According to scalar-relativistic r2SCAN, the S–Mn pair (neutral atoms, isolated) (lowest-energy spin-unrestricted solution found) has a N↑ − N↓ at 0.5 Å separation of 1, a N↑ − N↓ at 0.6 Å separation of 1, a N↑ − N↓ at 0.7 Å separation of 3, a N↑ − N↓ at 0.8 Å separation of 3, a N↑ − N↓ at 0.9 Å separation of 1 and a N↑ − N↓ at 1 Å separation of 3.
At the scalar-relativistic Hartree-Fock level, the Ne–Nb pair (neutral atoms, isolated) (lowest-energy spin-unrestricted solution found) (remark: unlike r2SCAN's) shows a N↑ − N↓ at 1.2 Å separation of 3.
At the scalar-relativistic LDA level, the V–Hf pair (neutral atoms, isolated) (lowest-energy spin-unrestricted solution found) (remark: unlike r2SCAN's) shows a N↑ − N↓ at 1.5 Å separation of 3.
At the scalar-relativistic ωB97M-V level, the Co–Lu pair (neutral atoms, isolated) (lowest-energy spin-unrestricted solution found) (remark: unlike r2SCAN's) shows a N↑ − N↓ at 0.3 Å separation of 2.
According to scalar-relativistic r2SCAN, an isolated pair of neutral Ca and Y atoms (lowest electronic state found, spin-unrestricted) has a N↑ − N↓ at 0.25 Å separation of 3, a N↑ − N↓ at 0.3 Å separation of 3, a N↑ − N↓ at 0.35 Å separation of 3, a N↑ − N↓ at 0.4 Å separation of 1, a N↑ − N↓ at 0.45 Å separation of 1 and a N↑ − N↓ at 0.5 Å separation of 1.
According to scalar-relativistic LDA, an isolated pair of neutral Ar and Os atoms (lowest electronic state found, spin-unrestricted) (remark: unlike r2SCAN's) has a N↑ − N↓ at 2 Å separation of 2 and a N↑ − N↓ at 2.2 Å separation of 2.
According to scalar-relativistic r2SCAN, the La–Bi pair (neutral atoms, isolated) (lowest-energy spin-unrestricted solution found) has a N↑ − N↓ at 1 Å separation of 2, a N↑ − N↓ at 1.1 Å separation of 2, a N↑ − N↓ at 1.2 Å separation of 2, a N↑ − N↓ at 1.3 Å separation of 2, a N↑ − N↓ at 1.4 Å separation of 2 and a N↑ − N↓ at 1.5 Å separation of 2.
At the scalar-relativistic PBE0 level, the Ag–I pair (neutral atoms, isolated) (lowest-energy spin-unrestricted solution found) (remark: unlike r2SCAN's) shows a N↑ − N↓ at 0.7 Å separation of 2.
At the scalar-relativistic Hartree-Fock level, the Cu–Cd pair (neutral atoms, isolated) (lowest-energy spin-unrestricted solution found) (remark: unlike r2SCAN's) shows a N↑ − N↓ at 0.45 Å separation of 3, a N↑ − N↓ at 1.1 Å separation of 3 and a N↑ − N↓ at 1.2 Å separation of 3.
At the scalar-relativistic MP2 level, the Ne–Kr pair (neutral atoms, isolated) (lowest-energy spin-unrestricted solution found) (remark: unlike r2SCAN's) shows a N↑ − N↓ at 0.3 Å separation of 0.00.
According to scalar-relativistic LDA, the Rb–Au pair (neutral atoms, isolated) (lowest-energy spin-unrestricted solution found) (remark: unlike r2SCAN's) has a N↑ − N↓ at 0.45 Å separation of 2.
At the scalar-relativistic r2SCAN level, an isolated pair of neutral B and Pb atoms (lowest electronic state found, spin-unrestricted) shows a N↑ − N↓ at 0.2 Å separation of 1, a N↑ − N↓ at 0.25 Å separation of 1, a N↑ − N↓ at 0.3 Å separation of 1, a N↑ − N↓ at 0.35 Å separation of 1, a N↑ − N↓ at 0.4 Å separation of 1 and a N↑ − N↓ at 0.45 Å separation of 1.
At the scalar-relativistic Hartree-Fock level, the Cd–Xe pair (neutral atoms, isolated) (lowest-energy spin-unrestricted solution found) (remark: unlike r2SCAN's) shows a N↑ − N↓ at 0.6 Å separation of 4 and a N↑ − N↓ at 0.8 Å separation of 4.
According to scalar-relativistic Hartree-Fock, an isolated pair of neutral Mo and Re atoms (lowest electronic state found, spin-unrestricted) (remark: unlike r2SCAN's) has a N↑ − N↓ at 0.4 Å separation of 3 and a N↑ − N↓ at 0.8 Å separation of 1.
At the scalar-relativistic ωB97M-V level, the P–La pair (neutral atoms, isolated) (lowest-energy spin-unrestricted solution found) (remark: unlike r2SCAN's) shows a N↑ − N↓ at 0.3 Å separation of 2 and a N↑ − N↓ at 1.4 Å separation of 0.00.
At the scalar-relativistic r2SCAN level, the As–Os pair (neutral atoms, isolated) (lowest-energy spin-unrestricted solution found) shows a N↑ − N↓ at 0.35 Å separation of 1, a N↑ − N↓ at 0.4 Å separation of 3, a N↑ − N↓ at 0.45 Å separation of 3, a N↑ − N↓ at 0.5 Å separation of 1, a N↑ − N↓ at 0.6 Å separation of 1 and a N↑ − N↓ at 0.7 Å separation of 1.
According to scalar-relativistic Hartree-Fock, the Ca–V pair (neutral atoms, isolated) (lowest-energy spin-unrestricted solution found) (remark: unlike r2SCAN's) has a N↑ − N↓ at 0.9 Å separation of 3, a N↑ − N↓ at 1.1 Å separation of 5, a N↑ − N↓ at 1.2 Å separation of 5, a N↑ − N↓ at 1.3 Å separation of 5, a N↑ − N↓ at 1.4 Å separation of 5 and a N↑ − N↓ at 2.4 Å separation of 3.
At the scalar-relativistic Hartree-Fock level, the Cl–Br pair (neutral atoms, isolated) (lowest-energy spin-unrestricted solution found) (remark: unlike r2SCAN's) shows a N↑ − N↓ at 0.8 Å separation of 4.
According to scalar-relativistic r2SCAN, the Pd–Xe pair (neutral atoms, isolated) (lowest-energy spin-unrestricted solution found) has a N↑ − N↓ at 1.6 Å separation of 0.00, a N↑ − N↓ at 1.8 Å separation of 0.00, a N↑ − N↓ at 2 Å separation of 0.00, a N↑ − N↓ at 2.2 Å separation of 0.00 and a N↑ − N↓ at 2.4 Å separation of 0.00.
According to scalar-relativistic Hartree-Fock, an isolated pair of neutral Ne and Rh atoms (lowest electronic state found, spin-unrestricted) (remark: unlike r2SCAN's) has a N↑ − N↓ at 0.2 Å separation of 5, a N↑ − N↓ at 0.6 Å separation of 3 and a N↑ − N↓ at 1.8 Å separation of 3.
According to scalar-relativistic r2SCAN, the Ru–Lu pair (neutral atoms, isolated) (lowest-energy spin-unrestricted solution found) has a N↑ − N↓ at 1.4 Å separation of 1, a N↑ − N↓ at 1.5 Å separation of 1, a N↑ − N↓ at 1.6 Å separation of 1, a N↑ − N↓ at 1.8 Å separation of 1 and a N↑ − N↓ at 2 Å separation of 1.
According to scalar-relativistic Hartree-Fock, the Ti–Au pair (neutral atoms, isolated) (lowest-energy spin-unrestricted solution found) (remark: unlike r2SCAN's) has a N↑ − N↓ at 0.35 Å separation of 1.
According to scalar-relativistic r2SCAN, the Hg–Tl pair (neutral atoms, isolated) (lowest-energy spin-unrestricted solution found) has a N↑ − N↓ at 2.8 Å separation of 1.
According to scalar-relativistic ωB97M-V, an isolated pair of neutral Ba and La atoms (lowest electronic state found, spin-unrestricted) (remark: unlike r2SCAN's) has a N↑ − N↓ at 2.6 Å separation of 1 and a N↑ − N↓ at 2.8 Å separation of 3.